DFT results

HSE06 on r2SCAN geometries gives a Ga atom (neighbours O at 1.84, 1.85, 1.89 and 1.91 Å; nearest metal Ga at 3.11 Å; 3.72 Å from the defect) at an O vacancy holding one H (charge 0; as H on metal; the missing O was bonded to 3 Ga; nearest metals Ga at 1.8 Å, Ga at 2.2 Å, Ga at 2.2 Å, Ga at 3.0 Å and Ga at 3.2 Å) in amorphous form of Ga2O3 (remark: a learned potential made the glass; this form is never the stable one in HSE06) a s-channel spin population in the atom's projector augmented-wave sphere of 0.002 electrons, an atomic p spin population (PAW sphere) of 0.000 electrons and a d-projected spin population within the atomic PAW sphere of 0.001 electrons.
HSE06 on r2SCAN geometries predicts that an In atom (neighbours O at 2.09, 2.12, 2.13, 2.18 and 2.27 Å; nearest metal Ga at 3.06 Å; 4.82 Å from the defect) at an O vacancy (charge +1; the missing O was bonded to 3 In and 1 Zn; nearest metals In at 1.8 Å, Zn at 1.9 Å, In at 2.5 Å, In at 2.6 Å and Ga at 3.5 Å) in amorphous form of InGaZnO4 (remark: a learned potential made the glass; this form is never the stable one in HSE06) has a s-channel spin population in the atom's projector augmented-wave sphere of 0.002 electrons, an atomic p spin population (PAW sphere) of 0.001 electrons and a d-projected spin population within the atomic PAW sphere of 0.001 electrons.
LAK on r2SCAN geometries gives a Ga atom (neighbours O at 1.89, 1.89, 1.91 and 1.93 Å; nearest metal Ga at 3.03 Å; 4.75 Å from the defect) at an O vacancy (charge +1; the missing O was bonded to 2 Ga and 1 Zn; nearest metals Ga at 1.7 Å, Ga at 2.5 Å, Zn at 2.8 Å, Ga at 3.4 Å and Ga at 3.6 Å) in amorphous Ga-Zn-O with Ga:Zn = 5:1 (remark: a learned potential made the glass; it may ionize in a larger cell; this form is never the stable one in HSE06) a s-channel spin population in the atom's projector augmented-wave sphere of 0.035 electrons, an atomic p spin population (PAW sphere) of 0.028 electrons and a d-projected spin population within the atomic PAW sphere of 0.012 electrons.
HSE06 on r2SCAN geometries predicts that an O atom (neighbours Ga at 1.85 Å (which has 4 O), Ga at 1.87 Å (3 O), Ga at 2.00 Å (5 O); 2.74 Å from the defect) at an O vacancy (charge +1; the missing O was bonded to 3 Ga; nearest metals Ga at 1.6 Å, Ga at 1.9 Å, Ga at 2.7 Å, Zn at 3.2 Å and Zn at 3.2 Å) in amorphous Ga-Zn-O with Ga:Zn = 1:1 (remark: a learned potential made the glass; this form is never the stable one in HSE06) has a s-channel spin population in the atom's projector augmented-wave sphere of 0.007 electrons and an atomic p spin population (PAW sphere) of 0.081 electrons.
HSE06 on r2SCAN geometries gives an In atom (neighbours O at 2.12, 2.18, 2.22, 2.25 and 2.30 Å; nearest metal Zn at 2.88 Å; 1.95 Å from the defect) with the most spin in its sphere at an O vacancy (charge +1; the missing O was bonded to 1 In and 2 Zn; nearest metals Zn at 1.8 Å, In at 2.0 Å, Zn at 2.3 Å, In at 3.1 Å and In at 3.6 Å) in amorphous In-Zn-O with In:Zn = 5:1 (remark: a learned potential made the glass; it may ionize in a larger cell; this form is never the stable one in HSE06) a s-channel spin population in the atom's projector augmented-wave sphere of 0.085 electrons, an atomic p spin population (PAW sphere) of 0.065 electrons and a d-projected spin population within the atomic PAW sphere of 0.011 electrons.
LAK on r2SCAN geometries predicts that a Zn atom (neighbours O at 1.91, 1.98 and 2.06 Å; nearest metal Zn at 2.86 Å; 1.83 Å from the defect) with the most spin in its sphere at an O vacancy (charge +1; the missing O was bonded to 4 Zn; nearest metals Zn at 1.8 Å, Zn at 1.9 Å, Zn at 2.0 Å, Zn at 2.3 Å and Ga at 3.5 Å) in amorphous In-Ga-Zn oxide (In:Ga:Zn = 1:1:4) (remark: a learned potential made the glass; this form is never the stable one in HSE06) has a s-channel spin population in the atom's projector augmented-wave sphere of 0.051 electrons, an atomic p spin population (PAW sphere) of 0.057 electrons and a d-projected spin population within the atomic PAW sphere of 0.000 electrons.
LAK on r2SCAN geometries gives a Ga atom (neighbours O at 1.83, 1.83, 1.85 and 1.89 Å; nearest metal Ga at 2.87 Å; 2.71 Å from the defect) at interstitial H (charge 0; as H on metal; nearest metals Zn at 1.8 Å, Ga at 2.7 Å, Zn at 2.9 Å, In at 2.9 Å and In at 3.2 Å) in non-crystalline In–Ga–Zn oxide with [In]:[Ga]:[Zn] = 1:1:2 (remark: a learned potential made the glass; the structure isn't a minimum in HSE06; this form is never the stable one in HSE06) a s-channel spin population in the atom's projector augmented-wave sphere of -0.002 electrons, an atomic p spin population (PAW sphere) of -0.003 electrons and a d-projected spin population within the atomic PAW sphere of 0.000 electrons.
DFT (r2SCAN) predicts that a Zn atom (neighbours O at 1.88, 1.95, 1.96 and 2.27 Å; nearest metal Ga at 2.94 Å; 4.4 Å from the defect) at an O vacancy (charge +1; the missing O was bonded to 3 Ga; nearest metals Ga at 1.7 Å, Ga at 1.9 Å, Ga at 2.2 Å, Ga at 3.4 Å and Ga at 3.5 Å) in non-crystalline In–Ga–Zn oxide with [In]:[Ga]:[Zn] = 1:3:2 (remark: a learned potential made the glass; this form is never the stable one in HSE06) has a s-channel spin population in the atom's projector augmented-wave sphere of 0.001 electrons, an atomic p spin population (PAW sphere) of 0.001 electrons and a d-projected spin population within the atomic PAW sphere of 0.002 electrons.
LAK on r2SCAN geometries predicts that an In atom (neighbours O at 2.10, 2.17, 2.21, 2.23, 2.28 and 2.31 Å; H at 2.30 Å; nearest metal Zn at 3.03 Å; 2.3 Å from the defect) at interstitial H (charge 0; as H on metal; nearest metals Zn at 1.7 Å, Zn at 1.8 Å, In at 2.3 Å, In at 2.7 Å and Zn at 3.5 Å) in amorphous In-Zn-O with In:Zn = 1:2 (remark: a learned potential made the glass; this form is never the stable one in HSE06) has a s-channel spin population in the atom's projector augmented-wave sphere of -0.003 electrons, an atomic p spin population (PAW sphere) of -0.002 electrons and a d-projected spin population within the atomic PAW sphere of 0.001 electrons.
HSE06 on r2SCAN geometries gives an O atom (neighbours Ga at 1.86 Å (which has 4 O), Zn at 1.99 Å (4 O), Zn at 2.08 Å (4 O), Zn at 2.15 Å (3 O); 3.47 Å from the defect) at an O vacancy (charge +1; the missing O was bonded to 4 Zn; nearest metals Zn at 1.8 Å, Zn at 2.4 Å, Zn at 2.5 Å, Zn at 2.5 Å and Ga at 3.2 Å) in amorphous Ga-Zn-O with Ga:Zn = 1:2 (remark: a learned potential made the glass; this form is never the stable one in HSE06) a s-channel spin population in the atom's projector augmented-wave sphere of 0.007 electrons and an atomic p spin population (PAW sphere) of 0.027 electrons.
HSE06 on r2SCAN geometries gives an O atom (neighbours Ga at 1.86 Å (which has 3 O), Zn at 2.02 Å (4 O), Zn at 2.10 Å (4 O), Zn at 2.16 Å (5 O); 3.2 Å from the defect) at an O vacancy (charge +1; the missing O was bonded to 1 Ga and 2 Zn; nearest metals Zn at 1.6 Å, Ga at 1.8 Å, Zn at 2.4 Å, Zn at 2.6 Å and Ga at 2.8 Å) in non-crystalline In–Ga–Zn oxide with [In]:[Ga]:[Zn] = 1:3:6 (remark: a learned potential made the glass; this form is never the stable one in HSE06) a s-channel spin population in the atom's projector augmented-wave sphere of 0.004 electrons and an atomic p spin population (PAW sphere) of 0.056 electrons.
HSE06 on r2SCAN geometries predicts that an O atom (neighbours Ga at 1.97 Å (which has 5 O), Zn at 1.97 Å (4 O), In at 2.07 Å (4 O), In at 2.56 Å (4 O); 2.75 Å from the defect) at an O vacancy (charge +1; the missing O was bonded to 3 In and 1 Zn; nearest metals Zn at 1.9 Å, In at 2.0 Å, In at 2.4 Å, In at 2.7 Å and Zn at 3.5 Å) in amorphous In-Ga-Zn oxide (In:Ga:Zn = 2:1:1) (remark: a learned potential made the glass; this form is never the stable one in HSE06) has a s-channel spin population in the atom's projector augmented-wave sphere of 0.006 electrons and an atomic p spin population (PAW sphere) of 0.067 electrons.
DFT (r2SCAN) gives an In atom (neighbours O at 2.10, 2.12, 2.14, 2.17 and 2.23 Å; nearest metal Ga at 3.15 Å; 2.13 Å from the defect) at an O vacancy (charge +1; the missing O was bonded to 1 In and 2 Ga; nearest metals Ga at 1.7 Å, In at 2.1 Å, Ga at 2.3 Å, Ga at 3.2 Å and Ga at 3.7 Å) in non-crystalline In–Ga–Zn oxide with [In]:[Ga]:[Zn] = 2:3:1 (remark: a learned potential made the glass; this form is never the stable one in HSE06) a s-channel spin population in the atom's projector augmented-wave sphere of 0.012 electrons, an atomic p spin population (PAW sphere) of 0.014 electrons and a d-projected spin population within the atomic PAW sphere of 0.009 electrons.
DFT (r2SCAN) predicts that an In atom (neighbours O at 2.05, 2.09, 2.12, 2.18 and 2.19 Å; nearest metal Ga at 3.12 Å; 4.66 Å from the defect) at an O vacancy (charge +1; the missing O was bonded to 3 Ga; nearest metals Ga at 1.8 Å, Ga at 2.5 Å, Ga at 2.7 Å, In at 3.0 Å and Ga at 3.3 Å) in amorphous In-Ga-O with In:Ga = 1:1 (remark: a learned potential made the glass; it may ionize in a larger cell; this form is never the stable one in HSE06) has a s-channel spin population in the atom's projector augmented-wave sphere of 0.006 electrons, an atomic p spin population (PAW sphere) of 0.002 electrons and a d-projected spin population within the atomic PAW sphere of 0.001 electrons.
DFT (r2SCAN) predicts that an O atom (neighbours Ga at 1.93 Å (which has 6 O), Ga at 1.97 Å (5 O), Ga at 2.20 Å (4 O), In at 2.21 Å (6 O); 3.07 Å from the defect) at an O vacancy holding one H (charge 0; as H on metal; the missing O was bonded to 2 In and 1 Ga; nearest metals In at 1.8 Å, Ga at 1.9 Å, In at 2.4 Å, Ga at 3.2 Å and Ga at 3.3 Å) in amorphous In-Ga-O with In:Ga = 1:2 (remark: a learned potential made the glass; it may ionize in a larger cell; this form is never the stable one in HSE06) has a s-channel spin population in the atom's projector augmented-wave sphere of 0.005 electrons and an atomic p spin population (PAW sphere) of 0.044 electrons.
DFT (r2SCAN) gives an O atom (neighbours Ga at 1.83 Å (which has 4 O), In at 2.09 Å (4 O), In at 2.12 Å (5 O); 2.57 Å from the defect) at an O vacancy holding one H (charge 0; as H on metal; the missing O was bonded to 3 In; nearest metals In at 2.0 Å, In at 2.3 Å, In at 2.5 Å, In at 3.0 Å and In at 3.5 Å) in non-crystalline In–Ga–Zn oxide with [In]:[Ga]:[Zn] = 3:2:1 (remark: a learned potential made the glass; it may ionize in a larger cell; this form is never the stable one in HSE06) a s-channel spin population in the atom's projector augmented-wave sphere of 0.005 electrons and an atomic p spin population (PAW sphere) of 0.032 electrons.
HSE06 on r2SCAN geometries gives an In atom (neighbours O at 2.12, 2.18, 2.21 and 2.21 Å; H at 1.80 Å; nearest metal In at 3.26 Å; 1.8 Å from the defect) at an O vacancy holding one H (charge 0; as H on metal; the missing O was bonded to 3 In; nearest metals In at 2.1 Å, In at 2.5 Å, In at 2.5 Å, In at 3.3 Å and In at 3.6 Å) in amorphous form of In2O3 (remark: a learned potential made the glass; it may ionize in a larger cell; this form is never the stable one in HSE06) a s-channel spin population in the atom's projector augmented-wave sphere of 0.016 electrons, an atomic p spin population (PAW sphere) of 0.015 electrons and a d-projected spin population within the atomic PAW sphere of 0.002 electrons.
LAK on r2SCAN geometries gives an In atom (neighbours O at 2.11, 2.12, 2.13 and 2.15 Å; nearest metal In at 3.32 Å; 2.16 Å from the defect) with the most spin in its sphere at an O vacancy (charge +1; the missing O was bonded to 4 In; nearest metals In at 2.2 Å, In at 2.3 Å, In at 2.4 Å and In at 2.7 Å) in non-crystalline In–Ga–Zn oxide with [In]:[Ga]:[Zn] = 10:1:1 (remark: a learned potential made the glass; it may ionize in a larger cell; this form is never the stable one in HSE06) a s-channel spin population in the atom's projector augmented-wave sphere of 0.075 electrons, an atomic p spin population (PAW sphere) of 0.056 electrons and a d-projected spin population within the atomic PAW sphere of 0.003 electrons.
HSE06 on r2SCAN geometries predicts that a Zn atom (neighbours O at 1.94, 1.97, 2.00, 2.17 and 2.35 Å; nearest metal Zn at 2.89 Å; 2.35 Å from the defect) at interstitial H (charge 0; as unbonded H; nearest metals Zn at 2.3 Å, Ga at 2.5 Å, Zn at 2.7 Å, Ga at 2.7 Å and In at 2.7 Å) in non-crystalline In–Ga–Zn oxide with [In]:[Ga]:[Zn] = 1:2:1 (remark: a learned potential made the glass; this form is never the stable one in HSE06) has a s-channel spin population in the atom's projector augmented-wave sphere of -0.004 electrons, an atomic p spin population (PAW sphere) of -0.004 electrons and a d-projected spin population within the atomic PAW sphere of 0.004 electrons.
HSE06 on r2SCAN geometries gives a Ga atom (neighbours O at 1.84, 1.88, 1.92 and 1.92 Å; nearest metal Ga at 2.99 Å; 1.81 Å from the defect) at an O vacancy (charge +1; the missing O was bonded to 3 Ga; nearest metals Ga at 1.8 Å, Ga at 1.8 Å, Ga at 2.1 Å, Ga at 3.6 Å and Ga at 3.7 Å) in amorphous In-Ga-O with In:Ga = 1:5 (remark: a learned potential made the glass; this form is never the stable one in HSE06) a s-channel spin population in the atom's projector augmented-wave sphere of 0.008 electrons, an atomic p spin population (PAW sphere) of 0.009 electrons and a d-projected spin population within the atomic PAW sphere of 0.007 electrons.
DFT (r2SCAN) predicts that an In atom (neighbours O at 2.12, 2.12, 2.13 and 2.24 Å; nearest metal Zn at 3.02 Å; 2.12 Å from the defect) with the most spin in its sphere at an O vacancy (charge +1; the missing O was bonded to 4 In; nearest metals In at 2.1 Å, In at 2.3 Å, In at 2.4 Å, In at 2.4 Å and Zn at 3.3 Å) in amorphous In-Zn-O with In:Zn = 1:1 (remark: a learned potential made the glass; it may ionize in a larger cell; this form is never the stable one in HSE06) has a s-channel spin population in the atom's projector augmented-wave sphere of 0.058 electrons, an atomic p spin population (PAW sphere) of 0.034 electrons and a d-projected spin population within the atomic PAW sphere of 0.004 electrons.
HSE06 on r2SCAN geometries gives an In atom (neighbours O at 2.04, 2.05, 2.05 and 2.09 Å; nearest metal Zn at 3.24 Å; 4.51 Å from the defect) at an O vacancy (charge +1; the missing O was bonded to 1 In, 1 Ga and 2 Zn; nearest metals Ga at 1.7 Å, Zn at 2.3 Å, In at 2.4 Å, Zn at 2.5 Å and Zn at 3.3 Å) in amorphous In-Ga-Zn oxide (In:Ga:Zn = 4:1:1) (remark: a learned potential made the glass; it may ionize in a larger cell; this form is never the stable one in HSE06) a s-channel spin population in the atom's projector augmented-wave sphere of 0.002 electrons, an atomic p spin population (PAW sphere) of 0.001 electrons and a d-projected spin population within the atomic PAW sphere of 0.000 electrons.
DFT (r2SCAN) gives an In atom (neighbours O at 2.09, 2.09, 2.16 and 2.24 Å; H at 2.23 Å; nearest metal Ga at 2.83 Å; 2.1 Å from the defect) at an O vacancy holding one H (charge 0; as H on metal; the missing O was bonded to 2 In, 1 Ga and 1 Zn; nearest metals In at 2.0 Å, In at 2.1 Å, In at 2.5 Å, Zn at 2.6 Å and Ga at 3.2 Å) in amorphous In-Ga-Zn oxide (In:Ga:Zn = 3:1:1) (remark: a learned potential made the glass; this form is never the stable one in HSE06) a s-channel spin population in the atom's projector augmented-wave sphere of 0.044 electrons, an atomic p spin population (PAW sphere) of 0.036 electrons and a d-projected spin population within the atomic PAW sphere of 0.009 electrons.
DFT (r2SCAN) gives an O atom (neighbours Ga at 1.87 Å (which has 3 O), Zn at 2.08 Å (5 O), In at 2.12 Å (6 O), In at 2.28 Å (6 O); 3.2 Å from the defect) at an O vacancy (charge +1; the missing O was bonded to 1 In, 1 Ga and 1 Zn; nearest metals Ga at 1.9 Å, Zn at 2.4 Å, In at 2.5 Å, Zn at 2.9 Å and In at 3.5 Å) in non-crystalline In–Ga–Zn oxide with [In]:[Ga]:[Zn] = 4:2:3 (remark: a learned potential made the glass; it may ionize in a larger cell; this form is never the stable one in HSE06) a s-channel spin population in the atom's projector augmented-wave sphere of 0.006 electrons and an atomic p spin population (PAW sphere) of 0.038 electrons.
DFT (r2SCAN) predicts that an O atom (neighbours Zn at 1.97 Å (which has 4 O), Zn at 2.03 Å (5 O), In at 2.16 Å (6 O), In at 2.17 Å (6 O); 2.36 Å from the defect) at interstitial H (charge 0; as H on metal; nearest metals Zn at 1.8 Å, Zn at 1.9 Å, Zn at 2.4 Å, In at 2.6 Å and In at 2.9 Å) in amorphous In-Zn-O with In:Zn = 2:1 (remark: a learned potential made the glass; the structure isn't a minimum in HSE06; this form is never the stable one in HSE06) has a s-channel spin population in the atom's projector augmented-wave sphere of 0.003 electrons and an atomic p spin population (PAW sphere) of 0.068 electrons.